| Compound | Space group | Case | Method | Remark | γ_surf [J m⁻²] |
|---|---|---|---|---|---|
| Ti2GeO6 | P42/mnm | (001) surface plane, 8.8 Å thick film | r2SCAN+D3(BJ)-ATM | - | 2.09 |
| Ga2Al3 | R-3m | (10-11) surface plane, 5.0 Å thick film | PET-OMat-S (machine-learned potential) | - | 0.61 |
| InGa3 | I4/mmm | (100) surface plane, 6.1 Å thick film | HISS | doubtful: it includes the strain energy of another functional's geometry | 0.54 |
| Pb3Sn3S2Se4 | P-3m1 | (10-10) surface plane, 3.6 Å thick film | HISS | doubtful: it includes the strain energy of another functional's geometry | 0.40 |
| Hf5Fe4Pd | P4/mmm | (101) surface, 9.1 Å film | r2SCAN+rVV10 | doubtful: it includes the strain energy of another functional's geometry | 3.03 |
| Cs2Tl3Cl5 | C2/m | (100) surface plane, 20.0 Å thick film | HISS | doubtful: it includes the strain energy of another functional's geometry | 0.19 |
| Al2AsSb | P3m1 | (11-20) surface plane, 4.2 Å thick film | HSE06 | - | 0.51 |
| Pb3SeTe2 | Pmmn | (010) surface plane, 6.4 Å thick film | rSCAN | doubtful: it includes the strain energy of another functional's geometry | 0.15 |
| Sc5Co4Pd | P4/mmm | (110) surface plane, 6.5 Å thick film | r2SCAN | - | 1.83 |
| PdNi4 | C2/m | (001) surface plane, 10.6 Å thick film | SevenNet-l3i5 (machine-learned potential) | - | 2.41 |
| Sc2Rh4ZnSn | R-3m | (10-10) surface plane, 5.1 Å thick film | PET-OMat-S (machine-learned potential) | - | 1.60 |
| Cu3Au-type Pt3In | - | (311) surface plane, 4.8 Å thick film | PBEsol | - | 1.82 |
| NiYb | Pnma | (010) surface plane, 11.7 Å thick film | BEEF-vdW | doubtful: it includes the strain energy of another functional's geometry | 1.05 |
| Pd7Ag6 | R-3m | (10-11) surface plane, 4.4 Å thick film | EAM (force field) | - | 1.20 |
| AuCuSn2 | R-3 | (11-20) surface plane, 7.3 Å thick film | PET-MAD-S 1.6 (machine-learned potential) | - | 0.76 |
| BaVNiP2 | I-4m2 | (100) surface plane, 7.7 Å thick film | PBEsol | - | 1.33 |
| Ta4Ga2N | Pbam | (100) surface plane, 3.6 Å thick film | PBEsol | - | 2.67 |
| HfNbIn | I4mm | (110) surface, 17.5 Å film | PBEsol | - | 1.83 |
| BaAu4As2 | C2/m | (100) surface, 12.0 Å film | HSE06 | doubtful: it includes the strain energy of another functional's geometry | 0.50 |
| WMoSi2 | P4mm | (110) surface, 6.7 Å film | MS-PBEl | doubtful: it includes the strain energy of another functional's geometry | 2.33 |
| CoSn4 | P4/nbm | (100) surface, 6.2 Å film | PBEsol | - | 0.53 |
| Y5HfN6 | C2/m | (010) surface plane, 10.1 Å thick film | PBEsol | - | 2.20 |
| Ti6WIr5 | Cmmm | (010) surface plane, 12.9 Å thick film | PBEsol | - | 2.19 |
| Ba2Au5Ga | I4mm | (100) surface, 16.3 Å film | r2SCAN+SOC | doubtful: it includes the strain energy of another functional's geometry | 0.66 |